DFT results

Ti3Ni3GeSi2 [Imm2] by r²SCAN => theoretical bandgap energy 0.81 eV
AgC4P3 [Ima2] by B1WC => theoretical bandgap energy 0.63 eV
Y2FeAu [P4/mmm] by r²SCAN => theoretical bandgap energy 0.00 eV
tetragonal TaRu by HSE => theoretical bandgap energy 0.00 eV
Ru2CoSn [F-43m] by PBEsol+DMFT => theoretical bandgap energy 0.00 eV
OII-hafnium oxide by GLLB-SC => theoretical bandgap energy 6.02 eV [measured: HfO2 (phase not stated): band gap = 5.6 eV (approximate, gate dielectric)]
V8Zn [I4/mmm] by vdW-DF-cx => theoretical bandgap energy 0.00 eV
Rh2Zn3Pt3 [C222] by HISS => theoretical bandgap energy 0.00 eV